First-principles data

Compound	Space group	System	Method	Remark	Result
Mn2Hg5	-	(100) film, about 10 Å thick	PBEsol+DMFT	-	largest lasting moment of a d shell in the paramagnet 3.732 μB; largest instantaneous moment of a d shell 3.800 μB
AgCoF4	Cmmm	(010) surface, 3.6 Å film	PBEsol+DMFT	not the ground state	largest lasting moment of a d shell in the paramagnet 3.838 μB; largest instantaneous moment of a d shell 3.857 μB
HfCrAl4	Pmma	(001) surface, 19.7 Å film	PBEsol+DMFT	-	largest lasting moment of a d shell in the paramagnet 3.290 μB; largest instantaneous moment of a d shell 3.567 μB
(010)-oriented monoclinic KRuO3 surface	No. 14	8.2-Å-thick slab	PBEsol+DMFT	-	largest lasting moment of a d shell in the paramagnet 0.694 μB; largest instantaneous moment of a d shell 1.575 μB
trigonal ordered Zr0.25Ti1.75O	No. 156	-	PBEsol+DMFT	-	largest lasting moment of a d shell in the paramagnet 0.105 μB; largest instantaneous moment of a d shell 1.574 μB; mass enhancement of the quasiparticles 1.208
monoclinic HfTi2VO8	No. 8	-	PBEsol+DMFT	-	largest lasting moment of a d shell in the paramagnet 0.963 μB; largest instantaneous moment of a d shell 1.560 μB
La2CuO4	Cmce	Hf substituting for Cu, 1 in 4	PBEsol+DMFT	-	largest lasting moment of a d shell in the paramagnet 0.005 μB; largest instantaneous moment of a d shell 0.251 μB
trigonal Ba3HfFe2O9	No. 164	neutral native oxygen interstitial (O_i), 30-atom simulation cell	PBEsol+DMFT	-	largest lasting moment of a d shell in the paramagnet 3.891 μB; largest instantaneous moment of a d shell 4.021 μB
tetragonal Y2Co2In	No. 127	-	PBEsol+DMFT	-	largest lasting moment of a d shell in the paramagnet 0.326 μB; largest instantaneous moment of a d shell 1.450 μB; mass enhancement of the quasiparticles 1.500
trigonal AuNiBi2	No. 164	neutral bismuth antisite on the nickel site (BiNi), 36-atom simulation cell	PBEsol+DMFT	-	largest lasting moment of a d shell in the paramagnet 0.054 μB; largest instantaneous moment of a d shell 0.951 μB
orthorhombic Zr3NiO	No. 63	-	PBEsol+DMFT	-	largest lasting moment of a d shell in the paramagnet 0.035 μB; largest instantaneous moment of a d shell 1.059 μB
Heusler ScCo2Sn	-	tantalum dopant on a scandium site (TaSc), 1 of 8 replaced	PBEsol+DMFT	-	largest lasting moment of a d shell in the paramagnet 0.502 μB; largest instantaneous moment of a d shell 1.428 μB
orthorhombic MnSnSb2O8	No. 65	-	PBEsol+DMFT	not the ground state	largest lasting moment of a d shell in the paramagnet 4.805 μB; largest instantaneous moment of a d shell 4.825 μB
rhombohedral MgY2CoO6	No. 148	-	PBEsol+DMFT	-	largest lasting moment of a d shell in the paramagnet 0.986 μB; largest instantaneous moment of a d shell 1.529 μB
(100)-oriented tetragonal SrNi2Si2N surface	No. 139	5.7-Å-thick slab	PBEsol+DMFT	-	largest lasting moment of a d shell in the paramagnet 0.052 μB; largest instantaneous moment of a d shell 0.970 μB; mass enhancement of the quasiparticles 1.146
tetragonal V2Pd5Au	No. 139	-	PBEsol+DMFT	not the ground state	largest lasting moment of a d shell in the paramagnet 2.165 μB; largest instantaneous moment of a d shell 2.664 μB
RhPtGe	F-43m	neutral Pt-on-Rh antisite, 24-atom cell	PBEsol+DMFT	-	largest lasting moment of a d shell in the paramagnet 0.051 μB; largest instantaneous moment of a d shell 1.173 μB
ZrNi8Zn3	P3m1	-	PBEsol+DMFT	-	largest lasting moment of a d shell in the paramagnet 0.168 μB; largest instantaneous moment of a d shell 0.998 μB
CrIr3	Pm-3m	-	PBEsol+DMFT	-	largest lasting moment of a d shell in the paramagnet 1.099 μB; largest instantaneous moment of a d shell 2.307 μB
Ta2MoCo	P4/mmm	(110) surface, 4.5 Å film	PBEsol+DMFT	-	largest lasting moment of a d shell in the paramagnet 0.190 μB; largest instantaneous moment of a d shell 1.737 μB; mass enhancement of the quasiparticles 1.159
orthorhombic AgNi2GaF8	No. 65	-	PBEsol+DMFT	-	largest lasting moment of a d shell in the paramagnet 1.946 μB; largest instantaneous moment of a d shell 1.960 μB
Co2Ge3O8	C2/m	Sn substituting for Ge (site 2 of 2), 1 in 6	PBEsol+DMFT	-	largest lasting moment of a d shell in the paramagnet 2.911 μB; largest instantaneous moment of a d shell 2.928 μB
trigonal Zr2TiCN2	No. 156	molybdenum dopant on a zirconium site (MoZr) (next to 3 C and 3 N), 25% Mo-doped	PBEsol+DMFT	-	largest lasting moment of a d shell in the paramagnet 0.196 μB; largest instantaneous moment of a d shell 1.755 μB
monoclinic Ca2MnWO6	No. 14	-	PBEsol+DMFT	not the ground state	largest lasting moment of a d shell in the paramagnet 4.776 μB; largest instantaneous moment of a d shell 4.799 μB
cubic Laves phase YCo2	No. 227	strontium dopant on an yttrium site (SrY), 6.25% Sr-doped	PBEsol+DMFT	-	largest lasting moment of a d shell in the paramagnet 0.371 μB; largest instantaneous moment of a d shell 1.491 μB
Rb2MgFeH6	P-3m1	neutral H vacancy, 60-atom cell	PBEsol+DMFT	-	largest lasting moment of a d shell in the paramagnet 1.242 μB; largest instantaneous moment of a d shell 1.722 μB
ZrS3	P21/m	Co substituting for S (site 1 of 3), 1 in 24	PBEsol+DMFT	-	largest lasting moment of a d shell in the paramagnet 1.703 μB; largest instantaneous moment of a d shell 1.964 μB
L10 CoPt	No. 123	aluminum dopant on a cobalt site (AlCo), 1 of 16 replaced	PBEsol+DMFT	-	largest lasting moment of a d shell in the paramagnet 1.538 μB; largest instantaneous moment of a d shell 1.877 μB
tetragonal Y2Ni4AuAs3	No. 115	neutral yttrium antisite on the nickel site (YNi) (site 1 of 3), 30-atom simulation cell	PBEsol+DMFT	-	largest lasting moment of a d shell in the paramagnet 0.057 μB; largest instantaneous moment of a d shell 0.984 μB
monoclinic V3WRh8	No. 12	-	PBEsol+DMFT	-	largest lasting moment of a d shell in the paramagnet 0.323 μB; largest instantaneous moment of a d shell 1.855 μB; mass enhancement of the quasiparticles 1.228
monoclinic AgTl2CrCl6	No. 12	-	PBEsol+DMFT	-	largest lasting moment of a d shell in the paramagnet 3.102 μB; largest instantaneous moment of a d shell 3.262 μB
MnWO4	Cmcm	neutral W interstitial, 36-atom cell	PBEsol+DMFT	not the ground state	largest lasting moment of a d shell in the paramagnet 4.808 μB; largest instantaneous moment of a d shell 4.829 μB